When NbWS2Se2 (Cm) is calculated with r2SCAN+D3(BJ), the lattice constant a is 25.78 Å, the lattice constant b is 3.322 Å and the lattice constant c is 5.752 Å.

When a C-on-P substitution (site 3 of 3) in Al4InP3Sb2 (Cm, no. 8) (1 in 9) is calculated with r²SCAN, the lattice constant a is 13.44 Å, the lattice constant b is 4.008 Å, the lattice constant c is 10.05 Å, the mean distance from the doped site to its 4 nearest neighbours is 2.007 Å and the change in volume per atom is -3.784 %.

We ran r²SCAN on a Pb-on-Hf substitution (next to 2 C and 4 N) in Hf3CN2 (P4/mmm, no. 123) (1 in 24) and found that its lattice constant a is 3.245 Å, its lattice constant c is 13.81 Å, its mean distance from the doped site to its 6 nearest neighbours is 2.450 Å and its change in volume per atom is 1.939 %.

We ran r²SCAN on ZrNb2Mo2 (Cmcm) and found that its lattice constant a is 3.275 Å, its lattice constant b is 22.88 Å, its lattice constant c is 4.737 Å, its density is 8.775 g/cm³, its mean distance to the nearest neighbour is 2.728 Å and its shortest distance between two atoms is 2.699 Å.